Computed values

1. Cs1 Ir1 S2 in P6$_{3}$/mmc: DFT-LDA electron effective mass 0.37 m0